DFT results

compound; system; method; remark; result
amorphous SiO2 surface bearing 4.1 OH groups per nm²; "reaction O-H* + Ru(chd)(CO)3 → O-Ru(CO)3(chd·H)* (Ru(chd)(CO)3 = tricarbonyl(1,3-cyclohexadiene)ruthenium) at a full inhibitor layer of trimethoxy(propyl)silane (bound by Si(nPr)(OMe)3 + H* → SiC5H13O2* + CH4O; 2.8 per nm²), 10 Pa gas pressure, 1.45 nm² cell"; transition-state theory on ωB97M-V//r2SCAN+rVV10; "not checked against measurements; from a constrained structure, not a true saddle; one patch of a glass that a learned potential made; the final products' energy is unknown; the slab has a lower form; with estimated vibrations"; "log10 of the net turnover frequency in s⁻¹ at 150 °C, neglecting competing reactions -62.5; log10 of the net turnover frequency in s⁻¹ at 250 °C, neglecting competing reactions -50.9; log10 of the net turnover frequency in s⁻¹ at 350 °C, neglecting competing reactions -43.0"
amorphous Si3N4, surface groups: 4.3 NH2/nm² + 4.3 NH/nm²; reaction N-H* + AlH3(NMe3) → N-AlH2(NMe3)* + H2 (AlH3(NMe3) = trihydrido(trimethylamine)aluminium), 10 Pa gas pressure, 1.16 nm² cell; transition-state theory on r2SCAN+rVV10; "this method missed its lab check on sticking probabilities; its edge-sharing tetrahedra may be unusually reactive; one patch of a glass that a learned potential made; the slab has a lower form; with estimated vibrations"; "log10 of the net turnover frequency in s⁻¹ at 150 °C, neglecting competing reactions -0.7; log10 of the net turnover frequency in s⁻¹ at 250 °C, neglecting competing reactions -0.5; log10 of the net turnover frequency in s⁻¹ at 350 °C, neglecting competing reactions -0.3; log10 of the net turnover frequency in s⁻¹ at 450 °C, neglecting competing reactions -0.2"
amorphous Al2O3 with 7.2 OH per nm²; "reaction Mo(MeCp)(CO)2(NO) → Mo(MeCp)(CO)(NO)* + CO (Mo(MeCp)(CO)2(NO) = dicarbonyl(methylcyclopentadienyl)(nitrosyl)molybdenum) at a full inhibitor layer of acetylacetone (enol) (bound by Hacac + OH* → C5H7O2* + H2O; 3.6 per nm²), 1.11 nm² cell, gas at 10 Pa"; transition-state theory on HSE06-D3(BJ)//r2SCAN+rVV10; "not checked against measurements; a surface atom is drawn up, over an unknown barrier; an unconfirmed saddle; one patch of a glass that a learned potential made; the slab has a lower form; with estimated vibrations"; "log10 of the net turnover frequency in s⁻¹ at 150 °C, neglecting competing reactions -27.4; log10 of the net turnover frequency in s⁻¹ at 250 °C, neglecting competing reactions -22.7; log10 of the net turnover frequency in s⁻¹ at 350 °C, neglecting competing reactions -19.5"
bare Ru(0001); "reaction [C4H9S]* + Ru(C6H6)(chd) → [C4H9S]Ru(C6H6)* + chd (Ru(C6H6)(chd) = (benzene)(1,3-cyclohexadiene)ruthenium) at a full inhibitor layer of butanethiol (bound by BuSH → C4H9S* + ½ H2; 5.7 per nm²), 1.57 nm² cell, gas at 10 Pa"; transition-state theory on optB88-vdW//r2SCAN+rVV10; "not checked against measurements; from a constrained structure, not a true saddle; the final products' energy is unknown; with estimated vibrations"; "log10 of the net turnover frequency in s⁻¹ at 150 °C, neglecting competing reactions -75.8; log10 of the net turnover frequency in s⁻¹ at 250 °C, neglecting competing reactions -61.6; log10 of the net turnover frequency in s⁻¹ at 350 °C, neglecting competing reactions -51.9"
pristine W(110); "reaction Hf(NMe2)4 → Hf(NMe2)3* + NMe2* (Hf(NMe2)4 = tetrakis(dimethylamido)hafnium) at a full inhibitor layer of N,N-dimethylaniline (bound by PhNMe2 → C8H10N* + ½ H2; 2.0 per nm²), 10 Pa gas pressure, 1.48 nm² cell"; transition-state theory on rev-vdW-DF2//r2SCAN+rVV10; "not checked against measurements; from a constrained structure, not a true saddle; the final products' energy is unknown; with estimated vibrations"; "log10 of the net turnover frequency in s⁻¹ at 150 °C, neglecting competing reactions -33.7; log10 of the net turnover frequency in s⁻¹ at 250 °C, neglecting competing reactions -28.6; log10 of the net turnover frequency in s⁻¹ at 350 °C, neglecting competing reactions -25.1"